DFT results

r2SCAN+rVV10 predicts that an N atom (bonded to 2 C and Hf; one of 2 alike) of intact adsorbed Hf(NMe2)4 on fluorinated monoclinic HfO2(001), with 7.6 bridging F per nm² (coverage 0.95 per nm²) (remark: one of several forms of this termination; the surface is metastable, as it has a lower form) has a nitrogen–carbon bond length of 1.45 angstrom, a nitrogen–hafnium bond length of 2.04 angstrom and a perpendicular height above the outermost heavy atom of the adsorbate-free substrate of 2.7 angstrom.